phonons alone in r²SCAN, at 300 K gives La2YO3 (space group P-3m1) a mean free path of electrons at 300 K in r2SCAN, with any correction for spin-orbit coupling of 2.8 nm and a phonon-limited resistivity at 300 K of 49.66 μΩ cm.

r²SCAN+U gives Cr3MoO6 (space group R3) a lowest optical vibration at Γ of 226 cm⁻¹.

r2SCAN predicts that ZnGeAsP (space group I2_12_12_1) has a density of 4.78 g/cm³, an energy above competing phases of 7 meV/atom and a cohesive energy of 3.15 eV/atom.

PBEsol predicts that TiSnO4 (space group Cmm2) has a calculated least direct gap of 1.94 eV.